DFT results

PBEsol+D3(BJ)-ATM run on UBiTe [P4/nmm, No. 129] finished: near-Fermi-level density of states (DOS, window half-width ≈ 0.4 eV) = 2.241 states/eV per atom, spin polarisation in the vicinity of the Fermi level = 86.05 %, maximum atom-resolved spin moment = 2.403 μ_B
r2SCAN meta-GGA run on Rb5RhSeO2 [P4/mmm] finished: maximum atom-resolved spin moment = 1.399 μ_B
HISS run on Zr3C2S [P63/mmc, No. 194], Si replacing C (Si_{C}), 1 in 16 finished: near-Fermi-level density of states (DOS, window half-width ≈ 0.4 eV) = 0.173 states/eV per atom
PBEsol+U run on Sc2MnNiO6 [P21/c], (010) surface, 10.7 Å film (remark: not the ground state; doubtful: it includes the strain energy of another functional's geometry) finished: E_surf = 1.76 J/m^2
vdW-DF-cx run on ScHf4In5 [P4/mmm], neutral Hf-on-Sc antisite, 40-atom cell finished: near-Fermi-level density of states (DOS, window half-width ≈ 0.4 eV) = 0.693 states/eV per atom
r2SCAN meta-GGA run on TiRhAs(110) surface [F-43m, No. 216], 10.3 Å film finished: E_surf = 1.84 J/m^2
HISS run on Ti8PbO9 [R3m, No. 160], close pair finished: near-Fermi-level density of states (DOS, window half-width ≈ 0.4 eV) = 0.203 states/eV per atom
r2SCAN meta-GGA run on rock-salt thorium monocarbide [Fm-3m, No. 225], P replacing C (P_{C}), 1 in 16 finished: energy of substitution = -2.05 eV
HSE06 hybrid DFT run on In2Ga2PSb3 [Amm2], neutral P-on-Ga antisite (next to 4 Sb), 32-atom cell, from the pure elements (remark: doubtful: it includes the strain energy of another functional's geometry) finished: formation energy E_f = 2.09 eV
HSE06 hybrid DFT run on Ca3Pd2Ag(110) surface [P4/mmm, No. 123], 10.0 Å film finished: near-Fermi-level density of states (DOS, window half-width ≈ 0.2 eV) = 0.259 states/eV per atom
MGGAC run on SrPtAl2(11-20) surface [R-3m, No. 166], 4.3 Å film finished: near-Fermi-level density of states (DOS, window half-width ≈ 0.2 eV) = 0.560 states/eV per atom
r2SCAN meta-GGA run on CuHg2BS4(100) surface [I-4, No. 82], 5.4 Å film finished: calculated min. direct gap = 2.036 eV
DFT (PBEsol) run on Fe6Co2N, slab cut parallel to the (101) plane, about 8 Å thick (on the ordered crystal's own axes), with Cu for the outermost Co finished: ⟨d_NN⟩ = 2.007 Å, vertical height h between the lowest and highest atoms = 6.872 Å, distance from a substituent to the closest unsubstituted atom of the slab = 2.533 Å
r2SCAN meta-GGA run on Ti6Nb3Fe2Co [Cmmm] finished: near-Fermi-level density of states (DOS, window half-width ≈ 0.4 eV) = 0.810 states/eV per atom, spin polarisation in the vicinity of the Fermi level = 4.29 %, maximum atom-resolved spin moment = 1.336 μ_B
DFT (PBEsol) run on CaCuBi [P4/nmm, No. 129], Sb replacing Bi (Sb_{Bi}), 1 in 8 finished: near-Fermi-level density of states (DOS, window half-width ≈ 0.4 eV) = 0.166 states/eV per atom
HSE06 hybrid DFT run on In2AlPSbAs [Pm, No. 6] finished: threshold energy for strong absorption (10 per micrometer) = 2.200 eV, power reflection coefficient at 589 nm = 34.40 %, optical constant n at 589 nm = 3.799, imaginary refractive index (589 nm) = 0.366, optical constant n at 193 nm = 1.223, imaginary refractive index (193 nm) = 2.553